Computed values

trigonal Cu1 Pd1 Te3 (P-3m1) | r2SCAN+rVV10 | formation energy: -0.22 eV/atom
orthorhombic Au2 Ge1 (Imma), no spin | r²SCAN | formation energy: 0.04 eV/atom
monoclinic Ag1 Fe2 Na1 S4 (Pc) | HSE06 | formation energy: -0.71 eV/atom
tetragonal Ca1 La3 Mg5 (I4<sub>1</sub>/amd) | r²SCAN | formation energy: -0.08 eV/atom